| formula | symmetry | theory | incompressibility [GPa] |
|---|---|---|---|
| Al3Ga2N3As2 | C2 | PET-OMat-S+D3(BJ) (machine-learned potential) | 119 |
| PtPdTe2Se2 | P21/c | DFT (PBEsol) | 108 |
| Sr2WO5 | C2 | DFT (r2SCAN) | 63 |
| Cd2Hg2S3Se | Pm | Stillinger-Weber (force field) | 61 |
| PdPt7Sn | Imm2 | SevenNet-l3i5 (machine-learned potential) | 213 |
| InGaAl2S6 | R3 | PET-OMat-S (machine-learned potential) | 84 |
| BaCaAs2 | P-6m2 | DFT (r2SCAN) | 42 |
| Ti3Pt5Ag4 | Cm | EAM (force field) | 150 |